{"compound": "Ce2MgNi2", "space_group": "P4/mbm", "method": "r2SCAN", "volumetric mass density [g/cc]": 6.88, "E_hull (compound itself excluded from the hull) [meV per atom]": 64, "cohesive energy [eV/atom]": 4.04, "total density of states (TDOS) at EF [per eV per atom]": 1.28}
{"compound": "orthorhombic AcAuTe", "space_group": "Pnma, #62", "method": "r2SCAN", "volumetric mass density [g/cc]": 9.56, "E_hull (compound itself excluded from the hull) [meV per atom]": 59, "cohesive energy [eV/atom]": 4.43}
{"compound": "tetragonal Th(SO₄)F₂", "space_group": "P4/n, #85", "method": "r2SCAN", "volumetric mass density [g/cc]": 5.11, "E_hull (compound itself excluded from the hull) [meV per atom]": 19, "cohesive energy [eV/atom]": 5.64}
{"compound": "tetragonal K₄Co₃F₁₂", "space_group": "P4/mmm, #123", "method": "r2SCAN+U", "volumetric mass density [g/cc]": 3.51, "E_hull (compound itself excluded from the hull) [meV per atom]": 5}
{"compound": "Rb2FeBr5", "space_group": "P4/mmm", "method": "r2SCAN+rVV10", "volumetric mass density [g/cc]": 3.79, "E_hull (compound itself excluded from the hull) [meV per atom]": 37, "cohesive energy [eV/atom]": 3.10}
{"compound": "orthorhombic K₂Au₂TeSe", "space_group": "Pmmn, #59", "method": "PBE", "volumetric mass density [g/cc]": 6.12, "E_hull (compound itself excluded from the hull) [meV per atom]": 37, "cohesive energy [eV/atom]": 2.83, "total density of states (TDOS) at EF [per eV per atom]": 0.04}
{"compound": "TlTaSe3", "space_group": "Pnma", "method": "r2SCAN+rVV10", "volumetric mass density [g/cc]": 8.05, "E_hull (compound itself excluded from the hull) [meV per atom]": -12, "cohesive energy [eV/atom]": 4.52}
{"compound": "K2NiF4-type Ba₂ZrO₄", "method": "r2SCAN", "volumetric mass density [g/cc]": 6.02, "E_hull (compound itself excluded from the hull) [meV per atom]": -9, "cohesive energy [eV/atom]": 6.40}
{"compound": "tetragonal UOs₂Si₂", "space_group": "I4/mmm, #139", "method": "PBE", "volumetric mass density [g/cc]": 13.48, "E_hull (compound itself excluded from the hull) [meV per atom]": 15, "cohesive energy [eV/atom]": 6.96, "total density of states (TDOS) at EF [per eV per atom]": 0.86}
{"compound": "monoclinic Pb₅Mn₂O₉", "space_group": "Cm, #8", "method": "r2SCAN+U", "volumetric mass density [g/cc]": 8.48, "E_hull (compound itself excluded from the hull) [meV per atom]": 156}
{"compound": "monoclinic Li₄VI₆F", "space_group": "Cm, #8", "method": "r2SCAN+U+rVV10", "volumetric mass density [g/cc]": 4.08, "E_hull (compound itself excluded from the hull) [meV per atom]": 69}
{"compound": "BePO2F3", "space_group": "I212121", "method": "r2SCAN", "volumetric mass density [g/cc]": 1.87, "E_hull (compound itself excluded from the hull) [meV per atom]": -26, "cohesive energy [eV/atom]": 5.12}
{"compound": "hexagonal Zr₆CoIn₂", "space_group": "P6̄2m, #189", "method": "r2SCAN", "volumetric mass density [g/cc]": 7.15, "E_hull (compound itself excluded from the hull) [meV per atom]": 23, "cohesive energy [eV/atom]": 5.15, "total density of states (TDOS) at EF [per eV per atom]": 0.84}
{"compound": "triclinic La₂CoCrO₆", "space_group": "P1̄, #2", "method": "r2SCAN+U", "volumetric mass density [g/cc]": 6.77}
{"compound": "tetragonal Ca₂Zr₃Ni₅Sb₅", "space_group": "I4̄m2, #119", "method": "PBE", "volumetric mass density [g/cc]": 6.88, "cohesive energy [eV/atom]": 4.69, "total density of states (TDOS) at EF [per eV per atom]": 0.27}
{"compound": "tetragonal Ba₄Hf₃S₁₀", "space_group": "I4/mmm, #139", "method": "r2SCAN", "volumetric mass density [g/cc]": 5.28, "E_hull (compound itself excluded from the hull) [meV per atom]": 9, "cohesive energy [eV/atom]": 5.51}
{"compound": "CsTiF4", "space_group": "P4/mmm", "method": "r2SCAN+U", "volumetric mass density [g/cc]": 4.00, "E_hull (compound itself excluded from the hull) [meV per atom]": 11}
{"compound": "tetragonal bismuth(III) arsenate (BiAsO₄)", "space_group": "I4₁/amd, #141", "method": "PBE", "volumetric mass density [g/cc]": 6.51, "E_hull (compound itself excluded from the hull) [meV per atom]": 8, "cohesive energy [eV/atom]": 4.28, "lab value": "BiAsO4 (monoclinic, P21/c): density = 7.14 g/cm³ (298 K)"}
{"compound": "Ta3C2", "space_group": "P-3m1", "method": "r2SCAN", "volumetric mass density [g/cc]": 14.75, "E_hull (compound itself excluded from the hull) [meV per atom]": 24, "cohesive energy [eV/atom]": 8.51, "total density of states (TDOS) at EF [per eV per atom]": 0.27}
{"compound": "orthorhombic bismuth trioxide (Bi₂O₃)", "space_group": "Pbcn, #60", "method": "PBEsol", "volumetric mass density [g/cc]": 8.99, "lab value": "Bi2O3 (α (bismite), P21/c): density = 9.371 g/cm³ (298 K, X-ray density)"}
{"compound": "orthorhombic Mg₂FeAl₃S₈", "space_group": "Imm2, #44", "method": "r2SCAN", "volumetric mass density [g/cc]": 2.81, "E_hull (compound itself excluded from the hull) [meV per atom]": 59, "cohesive energy [eV/atom]": 4.24}
{"compound": "cubic barium bismuth oxide (BaBiO₃)", "space_group": "Pm3̄m, #221", "method": "PBE", "volumetric mass density [g/cc]": 7.62, "E_hull (compound itself excluded from the hull) [meV per atom]": 31, "cohesive energy [eV/atom]": 4.53, "total density of states (TDOS) at EF [per eV per atom]": 0.18, "lab value": "BaBiO3 (orthorhombic): density = 7.88 g/cm³"}
{"compound": "monoclinic IrTe₂I", "space_group": "P2₁/c, #14", "method": "r2SCAN+rVV10", "volumetric mass density [g/cc]": 8.44, "cohesive energy [eV/atom]": 3.84}
{"compound": "hexagonal scandium orthoborate (ScBO₃)", "space_group": "P6₃22, #182", "method": "r2SCAN", "volumetric mass density [g/cc]": 3.39, "cohesive energy [eV/atom]": 6.98, "lab value": "ScBO3 (calcite, R-3c): density = 3.47 g/cm³ (X-ray)"}
{"compound": "cubic BaNiH₃", "space_group": "Pm3̄m, #221", "method": "r2SCAN", "volumetric mass density [g/cc]": 5.87, "E_hull (compound itself excluded from the hull) [meV per atom]": 101, "cohesive energy [eV/atom]": 3.10, "total density of states (TDOS) at EF [per eV per atom]": 0.23}
{"compound": "hexagonal chromium heminitride", "system": "spin-unpolarized", "method": "r2SCAN", "volumetric mass density [g/cc]": 6.90, "cohesive energy [eV/atom]": 4.17, "total density of states (TDOS) at EF [per eV per atom]": 0.96, "lab value": "Cr2N (P-31m): density = 6.51 g/cm³ (X-ray density); Cr2N (hexagonal, P-31m): cohesive energy = 4.78 eV per atom (atomization enthalpy at 298 K, thermochemical cycle)"}
{"compound": "Na2InSb", "space_group": "Fm-3m", "method": "r2SCAN+rVV10", "volumetric mass density [g/cc]": 4.53, "E_hull (compound itself excluded from the hull) [meV per atom]": 118, "cohesive energy [eV/atom]": 2.27}
{"compound": "monoclinic LiY₄RhSi₄", "space_group": "P2₁/m, #11", "method": "r2SCAN", "volumetric mass density [g/cc]": 4.77, "E_hull (compound itself excluded from the hull) [meV per atom]": 20, "cohesive energy [eV/atom]": 5.10, "total density of states (TDOS) at EF [per eV per atom]": 0.39}
{"compound": "cubic BaCaAuBi", "space_group": "F4̄3m, #216", "system": "spin-unpolarized", "method": "r2SCAN+rVV10", "volumetric mass density [g/cc]": 7.74, "cohesive energy [eV/atom]": 3.62}
{"compound": "TaVN2", "space_group": "P63/mmc", "method": "r2SCAN", "volumetric mass density [g/cc]": 10.88, "E_hull (compound itself excluded from the hull) [meV per atom]": 85, "cohesive energy [eV/atom]": 6.82, "total density of states (TDOS) at EF [per eV per atom]": 0.29}
{"compound": "half-Heusler lithium zinc nitride", "method": "PBE", "volumetric mass density [g/cc]": 4.81, "E_hull (compound itself excluded from the hull) [meV per atom]": -71, "cohesive energy [eV/atom]": 2.92, "lab value": "density = 4.61 g/cm³ (antifluorite type)"}
{"compound": "MgCN2", "space_group": "R-3m", "method": "r2SCAN", "volumetric mass density [g/cc]": 2.46, "E_hull (compound itself excluded from the hull) [meV per atom]": -317, "cohesive energy [eV/atom]": 5.48}